| crystal | symmetry | method | formation energy [eV/atom] |
|---|---|---|---|
| La5Ag2Sn | I4/mcm | PET-OMat-S (machine-learned potential) | -0.37 |